crystal  symmetry  case  method  minimum Nb–Te interatomic distance in charge state +2 [Å]  distance of the Nb atom from the lattice site, charge +2 [Å]  minimum Nb–Te interatomic distance in charge state +1 [Å]  distance of the Nb atom from the lattice site, charge +1 [Å]  minimum Nb–Te interatomic distance in charge state 0 [Å]  distance of the Nb atom from the lattice site, charge 0 [Å]
rhombohedral Sb2Te3  R-3m  Nb on Sb's site  HSE06  2.79  0.22  2.82  0.20  2.84  0.19